Calculated properties

Within DFT (PBEsol), Au_Ag–V_Ag in 3C-Ag (in the most stable geometry along its diffusion pathway) (remark: a rival form or path lies close; this method missed its lab check) is found to have a lowest principal value of the force dipole tensor (positive when it dilates the crystal) of -4.0 eV, an intermediate eigenvalue of the elastic dipole tensor (positive for lattice expansion) of -3.8 eV and an elastic dipole tensor, max. principal value (> 0 for expansion) of -3.6 eV.

Within DFT (PBEsol), Si_Sn–V_Sn in rutile SnO₂ (in the most stable geometry along its diffusion pathway) (remark: a rival form or path lies close; not checked against measurements) is found to have an algebraically smallest eigenvalue of P_ij, the elastic dipole tensor, in the -4 charge state with E_F at the valence-band edge (positive if the crystal expands) of -5.6 eV, an intermediate principal component of the defect elastic dipole in charge state -4, Fermi energy at the valence-band maximum, positive for a defect that expands the host of -4.7 eV and a highest principal component of the elastic dipole tensor, P_max (charge state -4, Fermi level at the valence band maximum, positive for expansion of the host) of -3.8 eV.

W on Hf's site next to a vacancy of Hf in HfO2 (Pca21) (in the lowest form on its migration path) was studied in HSE06 hybrid DFT (remark: a rival form or path lies close; not checked against measurements), where its algebraically smallest eigenvalue of P_ij, the elastic dipole tensor, in the -2 charge state with E_F at the valence-band edge (positive if the crystal expands) equals 5.5 eV, its intermediate principal component of the defect elastic dipole in charge state -2, Fermi energy at the valence-band maximum, positive for a defect that expands the host equals 9.7 eV and its highest principal component of the elastic dipole tensor, P_max (charge state -2, Fermi level at the valence band maximum, positive for expansion of the host) equals 13.5 eV.

Within DD-r2SCAN, the Liᵢ defect in Cu2 O1 (Pn3̄m) (in the most stable geometry along its diffusion pathway) (remark: not checked against measurements) is found to have an algebraically smallest eigenvalue of P_ij, the elastic dipole tensor, in the +1 charge state with E_F at the valence-band edge (positive if the crystal expands) of -5.9 eV, an intermediate principal component of the defect elastic dipole in charge state +1, Fermi energy at the valence-band maximum, positive for a defect that expands the host of -5.1 eV and a highest principal component of the elastic dipole tensor, P_max (charge state +1, Fermi level at the valence band maximum, positive for expansion of the host) of -3.4 eV.

Within HSE06 hybrid DFT, Sb_Si–V_Si in 4H-SiC (P6₃mc) (in the most stable geometry along its diffusion pathway) (remark: a rival form or path lies close; the supercell may bias an open shell's anisotropy; not checked against measurements) is found to have an algebraically smallest eigenvalue of P_ij, the elastic dipole tensor, in the -2 charge state with E_F at the valence-band edge (positive if the crystal expands) of 8.2 eV, an intermediate principal component of the defect elastic dipole in charge state -2, Fermi energy at the valence-band maximum, positive for a defect that expands the host of 17.9 eV and a highest principal component of the elastic dipole tensor, P_max (charge state -2, Fermi level at the valence band maximum, positive for expansion of the host) of 25.5 eV.

V_O–V_Sc in C-type Sc₂O₃ (lowest-energy configuration for each charge state) was studied in HSE06 hybrid DFT (remark: the supercell may bias an open shell's anisotropy; not checked against measurements), where its algebraically smallest eigenvalue of P_ij, the elastic dipole tensor, in the -2 charge state with E_F at the valence-band edge (positive if the crystal expands) equals 5.1 eV, its intermediate principal component of the defect elastic dipole in charge state -2, Fermi energy at the valence-band maximum, positive for a defect that expands the host equals 7.0 eV and its highest principal component of the elastic dipole tensor, P_max (charge state -2, Fermi level at the valence band maximum, positive for expansion of the host) equals 12.0 eV.

Within HSE06 hybrid DFT, the Hᵢ defect in hexagonal La₂O₃ (lowest-energy configuration for each charge state) (remark: not checked against measurements) is found to have an algebraically smallest eigenvalue of P_ij, the elastic dipole tensor, in the -1 charge state with E_F at the valence-band edge (positive if the crystal expands) of 0.9 eV, an intermediate principal component of the defect elastic dipole in charge state -1, Fermi energy at the valence-band maximum, positive for a defect that expands the host of 5.1 eV and a highest principal component of the elastic dipole tensor, P_max (charge state -1, Fermi level at the valence band maximum, positive for expansion of the host) of 5.1 eV.

B_Ga–B_Ga in hexagonal GaN (lowest-energy configuration for each charge state) was studied in DD-r2SCAN (remark: the pair may not be bound; not checked against measurements), where its minimum principal component of the elastic dipole tensor for q = 0 (positive = expansive) equals -34.0 eV, its second-largest principal component of the elastic dipole tensor for charge state 0 (positive if the defect expands the lattice) equals -33.3 eV and its maximum eigenvalue of the elastic dipole tensor P_ij for q = 0 (positive = expansive) equals -32.0 eV.